First-principles data

crystal; system; method; effective coordination number around Tb; mean bond length around Tb [Å]; effective coordination number around Hf; mean bond length around Hf [Å]; effective coordination number around Zr; mean bond length around Zr [Å]
tetragonal (P42/nmc) Hf0.5Zr0.5O2 with Tb on 6.25% of the cation sites and compensating vacancies on 1.56% of the O sites; stress-free, one quasi-random Hf15Zr15Tb2O63 cell; r2SCAN+rVV10; 7.8; 2.333; 6.6; 2.137; 6.9; 2.162